[r2SCAN+rVV10//rev-vdW-DF2] reaction Ir(Me-amd)(CO)* → Ir(Me-amd)* + CO* on Ir(111), Me-amd: N,N'-dimethylacetamidinate (remark: the same calculation in rev-vdW-DF2 missed its lab check): activation barrier from the adsorbed reactant = 0.67 eV
[r2SCAN with HSE06 band edges] tetragonal ZrO2, point defect Pt_{i} (remark: a lower state may be missing; spin-orbit coupling matters here, and is left out; less sure for a partly filled d or f shell; the host's gap may be too narrow): transition level above valence band (+2/0) = 3.40 eV, transition level below conduction band (+2/0) = 2.31 eV
[LAK on r2SCAN geometries] amorphous indium gallium oxide with an atomic In:Ga ratio of 1:2, O atom (bonded to 1 In and 2 Ga at 1.86 to 2.09 Å), defect-free, quenched sample 2 (remark: such values missed their lab check; a learned potential made the glass): quadrupole coupling C_Q of ¹⁷O = 5.56 MHz
[ωB97M-V on a saddle from the learned potential OrbMol-v2] bimolecular oxidative-addition reaction between MoBr4(g) and NH3(g) producing MoH(NH2)Br4(g) (remark: not checked against measurements; DFT didn't confirm this saddle): transition-state electronic energy relative to the separated reactants (triplet path) = 219.5 kJ/mol
[r2SCAN] low-density amorphous InGaZnO4 (5.24 g/cm³), O atom (neighbours Ga at 1.92 Å (which has 4 O), In at 2.16 Å (4 O), In at 2.37 Å (6 O), Zn at 2.37 Å (4 O); 2.19 Å from the defect) at an O vacancy (charge +2; the missing O was bonded to 1 In and 2 Ga; nearest metals Ga at 1.9 Å, Ga at 2.0 Å, In at 2.6 Å, In at 3.0 Å and Zn at 3.5 Å) (remark: such values missed their lab check; a learned potential made the glass): quadrupole coupling C_Q of ¹⁷O = -3.92 MHz, field-gradient asymmetry η = 0.47
[r2SCAN] amorphous In2O3, In atom (bonded to 5 O; 2.24 Å from the defect) at interstitial H (charge -1; as a hydroxyl; nearest metals In at 2.2 Å, In at 2.4 Å, In at 2.5 Å, In at 3.0 Å and In at 3.4 Å) (remark: not checked against measurements; a learned potential made the glass; it may ionize in a larger cell; metals trap two of the electrons, and in HSE06 such forms are almost never as stable as charge +1; without the cell's charged background, about 0.2 eV higher per unit of positive charge; with the core hole its sign may differ): initial-state In 1s binding-energy shift (relative to its element's mean in the defect-free film) = 0.32 eV, initial-state In 1s binding-energy shift (relative to the same atom without the defect) = 0.28 eV
[ωB97X-D3(BJ)] gaseous Ru(NMe2), name: (dimethylamido)ruthenium: zero-point energy = 2.205 eV
[transition-state theory on rev-vdW-DF2//r2SCAN+rVV10] a-HfO2 (6.7 OH/nm²), reaction O-H* + Hf(NMe2)4 → O-Hf(NMe2)3* + HNMe2 (Hf(NMe2)4 = tetrakis(dimethylamido)hafnium) at a full inhibitor layer of bis(dimethylamino)dimethylsilane (bound by SiMe2(NMe2)2 + H* → SiC4H12N* + C2H7N; 1.7 per nm²), 1.19 nm² cell, gas at 10 Pa (remark: not checked against measurements; from a constrained structure, not a true saddle; includes a rearrangement of the surface; one patch of a glass that a learned potential made; the top may be a constrained point on the way into the layer; with estimated vibrations): Arrhenius activation energy of the reaction from the adsorbed state (250 °C) = 1.37 eV, log10 of the rate constant of the reaction from the adsorbed state in s⁻¹ (250 °C) = -5.7, log10 of the reverse rate constant in s⁻¹ (250 °C) = 1.1, log10 of the reaction probability per collision (250 °C) = -18.7
[rev-vdW-DF2] MoO2Cl2 adsorbed on Mo(110) precovered with 14.3 Zn per nm², 1.12 nm² cell (remark: this method missed its lab check on clean surfaces): adsorption energy (negative if bound) = -1.26 eV
[RPBE on r2SCAN geometries] cubic Al3Sc [Pm-3m], slip by 1/2[110] on the (001) plane, between atomic planes 2.04 Å apart (remark: not checked against measurements): unstable stacking fault energy (relaxed only along the normal) = 935 mJ/m², fault energy after the whole slip (relaxed only along the normal) = 280 mJ/m²
[r2SCAN] Zn-Ti co-doped wurtzite AlN with 16.7% Zn and 16.7% Ti on the cation sites, (0001) film at -1% biaxial strain, one quasi-random Al32Zn8Ti8N48 cell (remark: not checked against measurements): static permittivity perpendicular to c (at fixed strain) = 9.78, static permittivity along c (at fixed strain) = 11.90
[rev-vdW-DF2] (benzene)(1,3-cyclohexadiene)ruthenium adsorbed on bare Ru(0001), coverage 0.99 per nm², reacted: split into RuC12H13 (on Ru) and H (on Ru), 2 Ru-C and 1 C-H bonds opened (remark: the same calculation in r2SCAN+rVV10 missed its lab check; other products may be lower): reactive adsorption energy from the gas (negative if exothermic) = -2.70 eV